Simulation summary

When the reaction Mo(CH2CHCH)Cp(CO)2* → MoCp(CO)2* + CH2CHCH* on Mo(110) is calculated with rev-vdW-DF2, the Mo-C distance in the transition state (breaking bond) is 3.54 Å, the magnitude of the transition state's imaginary frequency (rigid slab) is 178 cm-1, the net Bader charge on the adsorbate in the transition state is -2.89 e and the zero-point correction to the forward barrier is -0.05 eV.